Simulation summary

Within r2SCAN, CrB-type NiZr is found to have a volumetric mass density of 7.53 g/cm³, a decomposition energy (negative if stable) of -69 meV/atom, a cohesive energy of 5.61 eV/atom and a density of states at the Fermi energy of 0.49 per eV per atom. When it is measured, the cohesive energy is 5.88 eV per atom (B33 (CrB type)).

Within r2SCAN, a (211) slab of pseudocubic Si3P4 (space group P-43m, #215) (remark: may be polar) is found to have a surface formation energy of 1.02 J/m^2.

PtLaBr (space group P-3m1, #164) was studied in HSE06, where its computed VBM–CBM gap equals 1.53 eV.

Within r2SCAN, MgZn7O8 (space group Cm) is found to have a net magnetic moment μ of 0.00 μB per atom.